## hexagonal Al5NiSc3 in P-62m, No. 189
hybrid DFT (HSE06) results
theoretical electronic band gap: 0.00 eV

## monoclinic Ag8Au2InSb in C2/m, No. 12
r²SCAN+D3(BJ) results
remark: doubtful
DOS within ~0.4 eV of EF: 0.236 states/eV per atom

## monoclinic CaPbSr2Te4 in P2/m, No. 10
LAK results
remark: doubtful
conduction-band effective mass: 0.41 mₑ

## orthorhombic HgMgO2 in Pmmn, No. 59
hybrid DFT (HSE06) results
theoretical minimum vertical band gap: 0.912 eV